Calculated properties

Within SevenNet-l3i5 (machine-learned potential), Ru2CoNiAl4 (I4/mmm) is found to have a G_VRH of 62.03 GPa, a modulus of elasticity (Hill average) of 167.8 GPa, a single-crystal elastic constant C11 of 282.7 GPa, a single-crystal elastic constant C12 of 157.3 GPa, a single-crystal elastic constant C13 of 145.1 GPa and a single-crystal elastic constant C33 of 254.4 GPa.